Calculated properties

Task: estimate the RPBE result for O at a vacancy of Si near Si on Ti's site in Ti5Si3 (P6_3/mcm) (replacing one 4d Ti atom) (remark: not checked against measurements; probably only metastable against splitting into two defects).
Answer: formation energy relative to that of interstitial O next to a vacancy of Ti, vacancy on the 4d Ti site -0.23 eV

Q: What does optB88-vdW on rev-vdW-DF2 geometries give for an ordered monolayer of the carboxylic acid C12H24O3 (R-COOH → RCOO* + ½ H2, R = 11-hydroxyundecyl) on clean Al(111) (4.15 molecules per nm², 2 per cell) (remark: not checked against measurements; a thicker slab binds a little more weakly)?
A: The reaction energy per molecule (from the uncoated surface and the gas, negative if favourable) is -3.22 eV.

Task: estimate the DFT (r2SCAN) result for tungsten at the Σ3 (112)[1-10] symmetric tilt grain boundary in fcc copper (substituting on the most compressed Cu site, one solute atom per 0.63 nm²) (remark: this method missed its lab check).
Answer: segregation energy from a substitutional site in bulk Cu (negative if bound) 0.30 eV

Q: What does DFT (r2SCAN) give for a Zn atom (bonded to 4 O; 3.68 Å from the defect) at interstitial H (charge -1; as H on metal; nearest metals Ga at 1.5 Å, Zn at 2.1 Å, Ga at 2.7 Å, Zn at 2.9 Å and Ga at 3.1 Å) in a-Ga-Zn-O (cation ratio Ga:Zn = 1:1) (remark: such values missed their lab check; a learned potential made the glass; usually not the lowest form at this charge; includes a lasting rearrangement of the glass)?
A: The quadrupole coupling C_Q of ⁶⁷Zn is -19.0 MHz and the field-gradient asymmetry η is 0.22.

Task: estimate the DFT (r2SCAN) result for an O atom (bonded to 3 In and 2 Zn; 3.07 Å from the defect) at an O vacancy (charge +2; the missing O was bonded to 3 In and 1 Zn; nearest metals Zn at 2.0 Å, In at 2.4 Å, In at 2.5 Å, In at 2.6 Å and In at 3.3 Å) in a-In-Zn-O (cation ratio In:Zn = 2:1) (remark: such values missed their lab check; a learned potential made the glass).
Answer: quadrupole coupling C_Q of ¹⁷O -2.51 MHz and field-gradient asymmetry η 0.71

Q: What does r²SCAN on r²SCAN+rVV10 geometries give for one H2 molecule in non-crystalline Zr2Al2O7 (at one cell's lowest site, centred 2.38 Å from the nearest atom of the undisturbed glass, closest contact H to O 2.11 Å) (remark: not checked against measurements; a learned potential made the glass; for the intact gas, which may also react with the glass)?
A: The solution energy (from the free gas, negative if bound) is 0.24 eV.

Q: What does ωB97M-V/C-PCM//B3LYP-D4 give for H3PO4-induced splitting of Si(OSiH3)(OH)F-OSiH3 (SiO2 model cluster) at its Si–O bond with H3O⁺ as co-reactant under aqueous conditions (3 further explicit waters, etchant at 1 mol/L, its parts already together, associative path) (remark: this method missed its lab check; in ωB97M-V/SMD it lies below a neighboring minimum, so is no barrier from that side)?
A: The Gibbs energy of the third transition state relative to the separated reactants (Si-O breaks, 25 °C) is 73.5 kJ/mol.

Q: What does HISS give for a Si vacancy with N in place of C beside it near the interface of nitrided SiO2 on the polar faces of 4H-SiC (3.2 Å into the 4H-SiC from interface 1, the Si face, (0001), of 4H-SiC against nitrided SiO2) (remark: one site in one model; the defect moves or rebonds away from this site; its rebonding leaves an atom further out short of a bond; a broken-symmetry spin state; the same calculation in HSE06 missed its lab check)?
A: The transition level above valence band of 4H-SiC (+2/0) is 0.66 eV.

Task: estimate the r²SCAN ΔSCF on r²SCAN+rVV10 geometries result for a Cl atom (bonded to 3 W of the surface) of reacted SiCl2 (split into ClSi (on W) and Cl (on W)) on clean W(110) (coverage 0.88 per nm²) (remark: not checked against measurements; other products may be lower).
Answer: core-level Cl 2p3/2 binding-energy shift (relative to Cl bonded to Si in gaseous SiCl2, after adding the adsorbate-free surface's work function) -1.65 eV, initial-state part of the Cl 2p3/2 shift (relative to Cl bonded to Si in gaseous SiCl2, after adding the adsorbate-free surface's work function) 1.47 eV and final-state (screening) part of the Cl 2p3/2 shift (relative to Cl bonded to Si in gaseous SiCl2, after adding the adsorbate-free surface's work function) -3.12 eV

Q: What does DFT (LDA) give for Pca2₁ Hf0.5Zr0.5O2 with Sc on 3.12% and P on 3.12% of the cation sites (stress-free, one quasi-random Hf15Zr15ScPO64 cell, uniform polarization reversal through the tetragonal structure) (remark: not checked against measurements; the tetragonal structure is distorted)?
A: The switching barrier is 47.9 meV per formula unit, the energy of the reversed state relative to the start, with the dopants left in place is 0.4 meV per formula unit and the spontaneous polarization (half the charge switched along c) is 51.0 μC/cm².

Q: What does DFT (r2SCAN) give for the Cl_i–Se_Si center in diamond cubic Si (Fd-3m) (net spin 0 μB at charge +1 and 1 μB at charge 0) (remark: it has rearranged away from the named sites; depends on the cell's size; this method missed its lab check)?
A: The transition level above valence band (+1/0) is 0.73 eV and the transition level below conduction band (+1/0) is 0.05 eV.

Q: What does transition-state theory on rev-vdW-DF2//r²SCAN+rVV10 give for the reaction O-GaMe2* + H2O → O-GaMe(OH)* + CH4 (co-reactant's ligand exchange; following O-H* + GaMe3 → O-GaMe2* + CH4; the grafted Ga is bonded to one O and one OH of the surface) on hydroxylated α-Al2O3(0001), with 15.3 bridging OH per nm² (1.37 nm² cell) (remark: r2SCAN+rVV10 missed its lab check on barriers)?
A: The log10 of the rate constant of crossing the barrier in s⁻¹ (from the adsorbed state, 300 °C) is 4.4 and the log10 of the rate constant of crossing the barrier in s⁻¹ (from the adsorbed state, 400 °C) is 5.8.

Q: What does LC-ωPBE-D3(BJ)/SMD//B3LYP-D4 give for the aqueous cleavage of the Si-O bond of SiF3-OSi(OH)3 (a cluster model of SiO2) by HF (1 further explicit water, etchant at 1 mol/L, associative path) (remark: this method missed its lab check; a structure keeps a stray imaginary mode)?
A: The Gibbs energy of the second intermediate relative to the separated reactants (adduct, 25 °C) is 26.7 kJ/mol.

Task: estimate the rev-vdW-DF2 result for an ordered monolayer of the phosphonic acid C4H11O3P (R-PO(OH)2 → RPO3* + H2, R = butyl) on bare NiAl(110) surface (3.46 molecules per nm², 2 per cell) (remark: not checked against measurements).
Answer: work function of the uncoated surface 4.91 eV

Task: estimate the transition-state theory on r²SCAN+rVV10 result for one triplet O2 molecule in non-crystalline Ta2O5 (remark: not checked against measurements; a learned potential made the glass; the search can miss sites where the gas takes an electron or reacts; uncertain by an order of magnitude or more; a real film may be far more permeable; in some cells the barrier is only a lower bound for its path, or one of the path's saddles is unconfirmed, so the barrier may be too low, or a lower path may be missing, or the gas only turns or shifts at the saddle, or the top is approximate, as no saddle converged).
Answer: log10 of the permeability in mol/(m s Pa) (dilute gas, 25 °C, median over 5 cells) -50.4, log10 of the permeability in mol/(m s Pa) (dilute gas, 200 °C, median over 5 cells) -37.6 and log10 of the permeability in mol/(m s Pa) (dilute gas, 400 °C, median over 5 cells) -31.0

Q: What does DFT (r2SCAN) give for the V_Ga-H complex near the interface of Al2O3 on As-terminated In0.5Ga0.5As(001) (interface 1 (Al2O3 on the upper As-terminated In0.5Ga0.5As(001) face), 5.4 Å into the In0.5Ga0.5As) (remark: one site in one model; shallow levels aren't counted)?
A: The stable charge with the Fermi level at the VBM of In0.5Ga0.5As is -1 e and the stable charge with the Fermi level at the CBM of In0.5Ga0.5As is -2 e.